Computed values

r2SCAN+rVV10 predicts that La5In2Te2 in No. 64 has a product of resistivity and electron mean free path along the least favourable axis of 54.5 ×10⁻¹⁶ Ω m² and a transport spin polarisation of 46 %.
DFT-r2SCAN predicts that Ca4Ag2ZnGa in No. 166 has a product of resistivity and electron mean free path along the least favourable axis of 17.4 ×10⁻¹⁶ Ω m².
DFT-r2SCAN gives HgIn8 in I4/mmm a product of resistivity and electron mean free path along the least favourable axis of 8.85 ×10⁻¹⁶ Ω m².
DFT-r2SCAN gives ZrInSn2 in P4/mmm a product of resistivity and electron mean free path along the least favourable axis of 14.7 ×10⁻¹⁶ Ω m².
DFT-r2SCAN gives Ti4Ru5Ge in No. 123 a product of resistivity and electron mean free path along the least favourable axis of 301 ×10⁻¹⁶ Ω m².
DFT-r2SCAN gives YCoIrGe2 in No. 119 a product of resistivity and electron mean free path along the least favourable axis of 23.0 ×10⁻¹⁶ Ω m².
r2SCAN+rVV10 gives Rb4IrSbCl12 in P4/mmm a product of resistivity and electron mean free path along the least favourable axis of 671 ×10⁻¹⁶ Ω m².
DFT-r2SCAN predicts that Pd7Bi2Se2 in No. 12 has a product of resistivity and electron mean free path along the least favourable axis of 27.2 ×10⁻¹⁶ Ω m².